Simulation summary

| formula | system | theory | remark | result |
|---|---|---|---|---|
| fluorinated monoclinic HfO2(-111), with 18.3 F per nm² | F atom (bonded to C; one of 6 alike) of intact adsorbed hexafluoroacetylacetone (enol), coverage 0.76 per nm² | HSE06 ΔSCF on r2SCAN+rVV10 geometries | not checked against measurements; the surface is metastable, as it has a lower form; a bond of the surface opens | F 1s chemical shift relative to F bonded to C in gas-phase Hhfac, mean over 6 alike atoms -0.09 eV |
| α-cristobalite SiO2(101) with 4.9 single silanols per nm² | F atom (in a molecule with no bond to the surface; bonded to Br) of intact adsorbed BrF3, coverage 0.61 per nm² | HSE06 ΔSCF on r2SCAN+rVV10 geometries | not checked against measurements; less sure, as electrons probably drifted into a level that the hole pulls down | F 1s core-electron binding energy shift (ΔCEBE) from F attached to Br by a bond of 1.74 Å in gaseous BrF3 -1.66 eV |